DFT results

CaY$_2$Au$_2$CuIn$_3$ (No. 38); PET-OMat-S (machine-learned potential) (remark: without LO-TO splitting); highest zone-center phonon: 188 cm-1
Te2As2Se (R-3m); rVV10 (remark: without LO-TO splitting); highest zone-center phonon: 203 cm-1
Sc$_3$RuPd$_2$ (No. 123); PET-OMAD-S (machine-learned potential) (remark: without LO-TO splitting); highest zone-center phonon: 298 cm-1
LaZrNbN$_3$ (No. 11); PET-OMAD-S (machine-learned potential) (remark: without LO-TO splitting); highest zone-center phonon: 585 cm-1
YAlN$_2$ (No. 33); DFT (PBEsol) (remark: without LO-TO splitting); highest zone-center phonon: 729 cm-1
ZrNb$_3$C$_2$N$_2$ (No. 123); PET-OMat-S (machine-learned potential) (remark: without LO-TO splitting); highest zone-center phonon: 558 cm-1
Ti$_2$PBi (No. 194); DFT (PBEsol) (remark: without LO-TO splitting); highest zone-center phonon: 422 cm-1
La$_3$As$_2$S (No. 164); DFT (PBEsol) (remark: without LO-TO splitting); highest zone-center phonon: 230 cm-1
Ti$_2$VGe$_2$ (No. 127); DFT (PBEsol) (remark: without LO-TO splitting); highest zone-center phonon: 343 cm-1
Cs2AgCuO4 (Amm2); SevenNet-0 (machine-learned potential) (remark: without LO-TO splitting); highest zone-center phonon: 612 cm-1
MoFe4 (I4/m); EAM (force field) (remark: without LO-TO splitting); highest zone-center phonon: 286 cm-1
AgAuPdSn (F-43m); DFT (PBEsol) (remark: without LO-TO splitting); highest zone-center phonon: 144 cm-1